Calculated properties

monoclinic Ga2O3, O_i–O_i pair, in its lowest form at each charge; DD-r2SCAN (remark: not checked against measurements); relaxation volume in charge state 0 16.7 Å^3; slope of the defect formation energy versus biaxial strain in the (001) plane (tensile positive) for charge state 0 -34 meV/%; ∂E_form/∂ε for [100] uniaxial loading with free lateral relaxation, tensile strain positive, charge 0 62 meV/%
RuOF4 + H2O → Ru(OH)2F4 (addition, gas phase); ωB97M-V//ωB97X-D3(BJ) (remark: spin-contaminated); Eckart tunneling enhancement factor at 100 °C for the highest TS of the reaction on the triplet surface 2.4; Eckart tunneling enhancement factor at 200 °C for the highest TS of the reaction on the triplet surface 1.7; Eckart tunneling enhancement factor at 300 °C for the highest TS of the reaction on the triplet surface 1.4; Eckart tunneling enhancement factor at 400 °C for the highest TS of the reaction on the triplet surface 1.3